DFT results

gaseous Mn(SiH3)(CO)5⁺ (doublet, cation of: pentacarbonyl(silyl)manganese) was studied in ωB97X-D3(BJ), where its Mn–Si separation equals 2.648 Å, its minimum center–ligand bond length r(Mn–C) equals 1.910 Å, its longest center-to-ligand Mn–C distance equals 2.004 Å, its minimum C-Mn-C angle equals 89 degrees, its maximum C–Mn–C valence angle equals 172 degrees and its minimum C-Mn-Si angle equals 72 degrees.